DFT results

- Nb14WZn (space group P4/mmm), neutral point defect W(Nb) (site 2 of 5), 32-atom host supercell: r²SCAN average DOS within approximately ±0.4 eV of the Fermi level 1.008 states/eV per atom
- YAuBi2 (space group C2/m), point defect In(Au), 1 in every 8 substituted: BEEF-vdW average DOS within approximately ±0.4 eV of the Fermi level 0.439 states/eV per atom
- CaAu3Al7 (space group R-3c): r²SCAN average DOS within approximately ±0.4 eV of the Fermi level 0.330 states/eV per atom
- Hf6FeIn2 (space group P-62m): LDA average DOS within approximately ±0.4 eV of the Fermi level 1.058 states/eV per atom